Within r²SCAN, a neutral missing Co atom (6-fold site) in Co4GdB (No. 191) (vs. pure elements, 36 atoms/cell) is found to have a formation energy of 0.90 eV.
Within HSE, a neutral missing Zn atom in ZnMg4Sr (No. 51) (vs. pure elements, 48 atoms/cell) (remark: doubtful: it includes the strain energy of another functional's geometry) is found to have a formation energy of 0.73 eV.
Within rVV10, the neutral O interstitial in Hf5SSe9 (No. 156) (vs. pure elements, 45 atoms/cell) is found to have a formation energy of -1.87 eV.
A neutral Mo-on-W antisite (next to 6 S) in MoWS2Se2 (No. 187) (vs. pure elements, 36 atoms/cell) was studied in optB88-vdW (remark: doubtful: it includes the strain energy of another functional's geometry), where its formation energy equals -0.25 eV.
A neutral missing K atom in TiKF2Cl2 (No. 123) (vs. pure elements, 24 atoms/cell) was studied in SevenNet-0 (machine-learned potential), where its formation energy equals 2.04 eV.
Within HSE, a neutral Ga vacancy in Ir2Ga (P2/m) (24-atom cell, Ga-rich) (remark: doubtful: it includes the strain energy of another functional's geometry) is found to have a formation energy of 3.16 eV.
Within PET-OMAD-S (machine-learned potential), the neutral C interstitial in Rh7Mo (No. 225) (supercell size: 32 atoms, chemical potential limit: Rh-rich) is found to have a formation energy of 1.21 eV.
Within r²SCAN+rVV10, a neutral In-on-Al antisite (site 2 of 3) in In3GaAl3P7 (Cm) (42-atom cell, from the pure elements) is found to have a formation energy of 0.66 eV.
Within SOGGA, a neutral Sc interstitial in AlScY6N8 (No. 10) (vs. pure elements, 32 atoms/cell) (remark: doubtful: it includes the strain energy of another functional's geometry) is found to have a formation energy of -0.19 eV.
Within AM05, a neutral missing Hf atom in Zr3HfN (No. 221) (vs. pure elements, 40 atoms/cell) (remark: doubtful: it includes the strain energy of another functional's geometry) is found to have a formation energy of 2.32 eV.
A neutral O vacancy (next to 2 Al) in Ca2AlO4 (I4/mmm) (35-atom cell, from the pure elements) was studied in LDA (remark: doubtful: it includes the strain energy of another functional's geometry), where its formation energy equals 0.23 eV.
Within revTPSS, a neutral Ta vacancy in TaRhNi4 (F-43m) (24-atom cell, from the pure elements) (remark: doubtful: it includes the strain energy of another functional's geometry) is found to have a formation energy of 6.03 eV.